DFT results

formula; symmetry; system; functional; remark; result
cubic diamond (carbon); -; Mo at a substitutional site, charge -1, spin 1/2, about D2d symmetry, nucleus: C with 4 C at 1.50 to 1.56 Å, 2.57 Å from the atom with the most spin, mean of 4 alike; DD-PBE0 on HSE06 geometries; -; "A_iso(¹³C) 48.9 MHz; axial component b of the carbon-13 hyperfine tensor (A∥ = a + 2b) 2.24 MHz; Voronoi atomic spin population ρ 0.021 electrons"
cubic Rh (rhodium metal); Fm-3m; Cu_Rh + N_i defect complex, 108-site supercell; PBEsol on rescaled r2SCAN geometries; not checked against measurements; binding energy Eb in the most energetically favorable arrangement identified (positive values indicate attraction) 0.180 eV
amorphous In-Ga-Zn oxide (In:Ga:Zn = 1:2:1); -; "O atom (neighbours Ga at 1.82 Å (which has 4 O), Ga at 1.86 Å (4 O), In at 2.42 Å (5 O); 2.65 Å from the defect) at an O vacancy holding one H (charge -1; as H on metal; the missing O was bonded to 2 In, 1 Ga and 1 Zn; nearest metals Zn at 1.9 Å, In at 2.3 Å, In at 2.3 Å, Ga at 2.5 Å and In at 3.4 Å)"; LAK ΔSCF on r2SCAN geometries; "not checked against measurements; a learned potential made the glass; it may ionize in a larger cell; metals trap two of the electrons, and in HSE06 such forms are almost never as stable as charge +1; without the cell's charged background, about 0.2 eV higher per unit of positive charge"; O 1s core-level shift (CLS) from the mean O binding energy in the pristine film -0.36 eV
Ge-doped polar orthorhombic Hf0.75Zr0.25O2 (Pca2₁) with Ge on 6.25% of cation sites; -; stress-free, one quasi-random Hf23Zr7Ge2O64 cell, single domain, axis 1 the long one and 3 along the polarization as counted from fluorite; r2SCAN+rVV10; "not checked against measurements; uncertain, as one strain is very soft"; "piezoelectric charge coefficient (d33) -2.3 pm/V; piezoelectric charge coefficient (d31) -7.0 pm/V; piezoelectric charge coefficient (d32) -1.7 pm/V; piezoelectric charge coefficient (d15) -7.3 pm/V; piezoelectric charge coefficient (d24) 8.6 pm/V"
NH2/NH-terminated β-Si3N4(0001) (6.0 NH2 nm⁻², 6.0 NH nm⁻²); -; "band of the symmetric C-H stretch of CH2 bonded to two C (mixed with the C-H stretch of CH2 bonded to two C; one mode per cell) at the reacting site after the step Ru(chd)(CO)3 → Ru(chd)(CO)2* + CO (chd = 1,3-cyclohexadiene), 1.5 nm² cell"; rev-vdW-DF2; "such values missed their lab check in r2SCAN+rVV10; the product may have lower forms"; harmonic wavenumber 2886 1/cm
amorphous ternary oxide containing indium and gallium in a mole ratio of 1 to 5; -; "Ga atom (bonded to 4 O and 1 H; to 5 O without the defect; 1.88 Å from the defect) at an O vacancy holding one H (charge +1; as H on metal; the missing O was bonded to 4 Ga; nearest metals Ga at 1.9 Å, Ga at 2.1 Å, Ga at 2.5 Å, Ga at 2.7 Å and Ga at 3.0 Å)"; r²SCAN; "such values missed their lab check; a learned potential made the glass; the structure isn't a minimum in HSE06; includes a lasting rearrangement of the glass; the sign means little, as η is near 1"; "NQCC C_Q for Ga-71 10.6 MHz; ηQ 0.97"
OH-terminated m-ZrO2(-111) (4.5 bridging OH nm⁻²); -; "surface O atom (bonded to H and Zr; accepting an H bond from O; 0.3 Å above the adsorbate-free surface's top heavy atom) beside intact adsorbed Ti(NMe2)4, coverage 0.75 per nm²"; r2SCAN+rVV10; a bond of the surface opens; "bond distance R(O–H) 0.96 angstrom; bond distance R(O–Zr) 2.07 angstrom; H···acceptor distance of the hydrogen bond accepted from O 1.91 angstrom"
an O vacancy with added H near the interface of SiO2 on the polar faces of GaN; -; 1.2 Å into the amorphous SiO2 from interface 1, the Ga face, (0001), of GaN against SiO2; HSE; "one site in one model; not checked against measurements"; E_bind of H (isolated-atom reference, positive = stable against loss of the atom), same charge 0 with and without the atom 2.37 eV
gas-phase dissociative electron attachment e⁻ + Se(OH)(OtBu) → Se(OH) + OtBu⁻; -; -; PBE0-D3(BJ)//ωB97X-D3(BJ); not checked against measurements; thermodynamic energy threshold E_thr at 0 K 0.73 eV
one O atom on free-standing graphene with a six-atom hole (one ring) whose 6 rim atoms are replaced by O; -; -; RPBE-D3(0) on r2SCAN+rVV10 geometries; "r2SCAN+rVV10 missed the one such barrier measured; the top is that of leaving the landing site, not of the opening itself; assumes that the spin changes freely; changing places with one of the sheet's atoms may be far easier; partly strain, at r2SCAN+rVV10's lattice constant"; energy barrier from its landing spot through the sheet to the opposite side 3.04 eV
rutile titania; P4_2/mnm; Mn replacing Ti, net spin 4 μB at charge -1 and 5 μB at charge -2; DD-r2SCAN; "depends on the cell's size; the host also self-traps holes; such values missed their lab check"; vertical emission energy for recombination of a valence band hole with the defect in charge state -2 1.21 eV
hexagonal Ru (ruthenium metal); P6_3/mmc; Mg_Ru + O_i defect complex, 96-site supercell, 1.79 Å apart, sharing no host neighbours, O beside 3 Ru; r²SCAN; -; shortest oxygen-ruthenium distance 1.91 angstrom
α-aluminum oxide; R-3c; Mg replacing Al complexed with a vacancy on the O sublattice, net spin 1 μB at charge 0 and 0 μB at charge -1; r²SCAN; such values missed their lab check; "E_rel (q = 0, from the q = -1 geometry) 1.60 eV; Huang–Rhys factor S for relaxation in charge state 0 from the geometry of charge state -1 24; effective phonon energy ħΩ in charge state 0, along the 0/-1 configuration coordinate 58 meV; E_rel (q = -1, from the q = 0 geometry) 1.55 eV; Huang–Rhys factor S for relaxation in charge state -1 from the geometry of charge state 0 23; effective phonon energy ħΩ in charge state -1, along the 0/-1 configuration coordinate 59 meV"
aqueous cleavage of the Si-O bond of Si(OH)3-OSO2OH (a cluster model of SiO2 in sulfuric acid) by OH⁻ with N(CH3)4⁺; -; 3 further explicit waters, etchant at 1 mol/L, its parts already together, an alternative to the lowest path found, associative path; PBE0-D3(BJ)/SMD//B3LYP-D4; this method missed its lab check; Gibbs free energy barrier at 25 °C (largest rise from the reactants or any preceding minimum) 46.0 kJ mol⁻¹
monoclinic hafnia; P2_1/c; H at an interstitial site complexed with the O self-interstitial, net spin 1 μB at charge 0 and 0 μB at charge -1; r²SCAN; "one charge is never the lowest (negative U); such energies were too low in their lab check"; vertical PL energy, conduction band electron captured by the defect at q = 0 2.06 eV
LiNbO3-type lithium tantalate; -; As at an interstitial site; r²SCAN; the guest may have taken a host atom's site; Q_Bader(As), q = +5 2.86 e
Si (silicon); -; S at a substitutional site complexed with Sn at a substitutional site, charge +1, spin 1/2, about C3v symmetry, nucleus: Si with 3 Si at 2.34 to 2.35 Å and 1 S at 2.41 Å, with the most spin, mean of 3 alike; PBEsol on HSE06 geometries; probably depends on the cell's size; Voronoi atomic spin population ρ 0.097 electrons
amorphous-phase GeS2; -; reaction S-S + CH3OH → S-OCH3 + H-S of one molecule with one S-S bond, at one 2.05 Å bond picked as typical, with the attacked S bonded to 1 S and 1 Ge, and the leaving S to 1 S and 1 Ge at an angle of 101° to the bond; rev-vdW-DF2 on r2SCAN+rVV10 geometries; "not checked against measurements; a learned potential made the glass"; initial-state energy (molecule next to the bond) referenced to the free gas and the bare glass -0.21 eV
copper diffusion along the coincidence-site-lattice interface between iridium (111) and nitrogen-terminated TiN(111); -; matched at 16:13 surface cells, rotated by 13.9°, TiN strained by 0.8% and 0.8%; GGA-PBEsol; "the same calculation in r2SCAN missed its lab check; an idealized interface"; "relative stability of substitutional Cu (energy above the lowest-energy Cu state there) 0.53 eV; energy of interstitial or interstitialcy Cu above the most favourable Cu configuration there 0.00 eV"
diffusion of the pair of substitutional Sb and a vacancy on Si sites along the (101) twin boundary in MnP-type NiSi; -; -; r²SCAN; not checked against measurements; "Em along [010] 1.40 eV; Em along [-101] 1.43 eV; minimum migration barrier over directions, relative to the bulk value -0.08 eV; migration barrier in the easiest direction minus the bulk's, plus the segregation energy -0.45 eV"
amorphous ternary oxide containing gallium and zinc in a mole ratio of 2 to 1; -; "O atom (bonded to 2 Ga and 1 Zn; to 2 Ga and 2 Zn without the defect; 3.72 Å from the defect) at an O vacancy (charge +2; the missing O was bonded to 2 Ga and 1 Zn; nearest metals Zn at 2.4 Å, Ga at 2.5 Å, Ga at 2.8 Å, Ga at 2.9 Å and Zn at 3.3 Å)"; LAK on r2SCAN geometries; "such values missed their lab check; a learned potential made the glass; the sign means little, as η is near 1"; ¹⁷O quadrupolar coupling constant C_Q -6.09 MHz
amorphous InGaZnO4; -; "Ga atom (neighbours O at 1.81, 1.81, 1.84 and 1.87 Å; nearest metal Zn at 2.98 Å; 5.05 Å from the defect) at an O vacancy holding one H (charge 0; as H on metal; the missing O was bonded to 1 In, 1 Ga and 2 Zn; nearest metals Ga at 2.0 Å, Zn at 2.2 Å, In at 2.3 Å, Zn at 2.4 Å and In at 3.5 Å)"; LAK on r2SCAN geometries; "a learned potential made the glass; it may ionize in a larger cell; this form is never the stable one in HSE06"; "atomic s spin population ρs in the PAW sphere 0.005 electrons; on-site p spin magnetisation within the PAW radius 0.003 electrons; atomic d spin population ρd within the PAW radius 0.001 electrons"
α-cristobalite SiO2(101) with 4.9 single silanols per nm²; -; "C atom (in C5H15N2O3Sn; bonded to 3 H and O) of the adsorbed product of the step O-SnMe(NMe2)2* + O3 → O-Sn(NMe2)2(OOOMe)* (earlier: SnMe(NMe2)3 binds at O-H and loses NMe2 as HNMe2), coverage 0.61 per nm²"; r2SCAN ΔSCF on r2SCAN+rVV10 geometries; "its lab check passed, but had no case like this; the product may have lower forms"; C 1s core ionization energy (relative to the vacuum level of the surface with no adsorbate, calibrated using one experimental peak) 291.96 eV
non-crystalline In–Ga–Zn oxide with [In]:[Ga]:[Zn] = 3:1:1; -; "O atom (bonded to 3 In and 1 Ga; 3.33 Å from the defect) at interstitial H (charge +1; as a hydroxyl; nearest metals Zn at 2.4 Å, Zn at 2.4 Å, In at 2.7 Å, In at 2.9 Å and Ga at 3.0 Å)"; HSE06 on r2SCAN geometries; "such values missed their lab check; a learned potential made the glass"; ¹⁷O quadrupolar coupling constant C_Q -3.20 MHz
the reaction Cu(dmap)2* → Cu(CH3N(CH3)CH2CH(CH2)O)(dmap)* + H* on Al-terminated θ-CuAl2(001) precovered with 21.9 Cu per nm²; -; 1.83 nm² cell, dmap: 1-dimethylamino-2-propoxide; r2SCAN+rVV10//rev-vdW-DF2; "the same calculation in rev-vdW-DF2 missed its lab check on clean surfaces' barriers; the layer has a lower arrangement that the search missed; the surface itself rearranges; the layer is metastable; the clean surface was searched harder than the layer"; difference in gas-referenced transition-state energy between the covered and clean surfaces (covered − clean) 0.05 eV
non-crystalline In–Ga–Zn oxide with [In]:[Ga]:[Zn] = 1:1:2; -; In atom (bonded to 5 O at 2.06 to 2.34 Å), defect-free, quenched sample 7; r²SCAN; "such values missed their lab check, which had only other elements; a learned potential made the glass; the sign means little, as η is near 1"; "C_Q(¹¹⁵In) -199 MHz; ηQ 0.96"
Si DB backed by three N atoms near the GaN(1-100)/Si3N4 interface; -; 5.0 Å into the amorphous Si3N4 from interface 2; HSE; "one site in one model; one charge is only metastable; this method missed its lab check; includes rebonding"; "vertical trap level above EV of GaN, charge state -1 → 0 1.77 eV; E_relax after vertical transition (-1 → 0) 1.65 eV; ΔQ = (Σ mi ΔR_i²)^½ between charge states 0 and -1 9.6 amu^½ Å"
gas-phase dissociative ionization e⁻ + Co(vtms)(CO)(NO) → Co(vtms)(CO) + NO⁺ + 2 e⁻; -; vtms: vinyltrimethylsilane; r2SCAN-D4//ωB97X-D3(BJ); not checked against measurements; thermodynamic energy threshold E_thr at 0 K 12.06 eV
TiN(111) with a full NH adlayer extending the nitrogen sublattice; -; "O atom (in C4H10AlO; bonded to C and Al; accepting an H bond from N) of the adsorbed product of the step N-H* + AlMe2(OiPr) → N-AlMe(OiPr)* + CH4, coverage 1.08 per nm²"; r2SCAN ΔSCF on r2SCAN+rVV10 geometries; "its lab check passed, but had no case like this; an idealized termination; the product may have lower forms; the hole is probably overscreened in this small cell"; O 1s binding energy (referenced to the Fermi level, calibrated to one measured line) 531.53 eV
Mg at the Σ3(111)[1-10] symmetric tilt CTB of fcc Cu; -; substituting for Cu, 1.51 solute atoms per nm²; r2SCAN + Landauer transport; "this method missed its lab check on pure metals' clean boundaries; the solute hardly binds there; the solute's site lies off the boundary plane; may not be converged"; "solute-induced increase in specific grain boundary resistance 0.006 fΩ m²; ASR (area-specific resistance) 0.0311 fΩ m²; average probability of electron reflection 3.35 %; Landauer conductance per unit cross-sectional area 1.078 ×10¹⁵ S/m²"
2-atom Mg cluster on the Al(111) surface; -; lowest heaped or upright form; r2SCAN+rVV10; -; "closest Mg···Mg contact within the cluster 3.05 angstrom; d_min to surface Al 2.81 angstrom; Σm_Hirshfeld over the cluster atoms (spin only) 0.0 μ_B; binding energy of the cluster to the surface, relative to the free cluster in the same frozen geometry (positive if bound) 1.71 eV"
intermediate of the gas-phase oxidative addition MoHCp(CO)2 + CH4 → MoH2(CH3)Cp(CO)2; -; singlet, with both the old and the new bonds, off the path; ωB97X-D3(BJ); -; "relative entropy at 298 K and 1 bar (vs. separated reactants) -127.4 J/(mol K); overall charge on the first reactant's atoms by Hirshfeld (stockholder) partitioning -0.07 e"